DFT results

aluminum nitride, pair made of a S dopant on a N site and a N-site vacancy (S$_{N}$–V$_{N}$), charge +1, spin 1/2, about C1 symmetry, nucleus: Al with 4 N at 1.88 to 1.89 Å, 6.02 Å from the atom with the most spin / HSE06 / quadrupole coupling eQVzz/h of ²⁷Al: 2.30 MHz / field-gradient asymmetry η: 0.40 / net spin on the atom (in its Voronoi cell): 0.007 electrons / net s spin on the atom (in its PAW sphere): 0.002 electrons / net p spin on the atom (in its PAW sphere): 0.003 electrons / net d spin on the atom (in its PAW sphere): 0.001 electrons